GaN (hexagonal, P63mc) with 6.25% Sn occupancy on the N site (2.7×10²¹ cm⁻³), periodically repeated neutral dopants, lattice constants fixed at the undoped r2SCAN values, no SOC by DFT-r2SCAN (remark: not checked against measurements) => calculated mean E − E<sub>VBM</sub> of the third-lowest majority-spin impurity band in the gap 2.22 eV, calculated bottom of the third-lowest majority-spin impurity band in the gap (above the valence band edge) 1.44 eV, calculated top of the third-lowest majority-spin impurity band in the gap (above the valence band edge) 2.88 eV, filling of the third impurity band from the bottom of the gap, majority spin 78 %, share on Sn of the third-lowest majority-spin impurity band in the gap 36 %, share on Sn's neighbors of the third-lowest majority-spin impurity band in the gap 27 %
4H-SiC (P63mc) with V on 2.78% of the Si sites (1.3×10²¹ cm⁻³), periodic array of neutral dopants, site beside 4 C (quasi-cubic), at the undoped r2SCAN lattice, site symmetry m, no spin-orbit coupling by HSE06 on r2SCAN geometries (remark: not checked against measurements; another form is close in energy, and other methods may prefer it) => calculated mean E − E<sub>VBM</sub> of the third-lowest majority-spin impurity band in the gap 3.11 eV, calculated bottom of the third-lowest majority-spin impurity band in the gap (above the valence band edge) 2.93 eV, calculated top of the third-lowest majority-spin impurity band in the gap (above the valence band edge) 3.52 eV, filling of the third impurity band from the bottom of the gap, majority spin 0.0 %, share on V of the third-lowest majority-spin impurity band in the gap 62 %, share on V's neighbors of the third-lowest majority-spin impurity band in the gap 7 %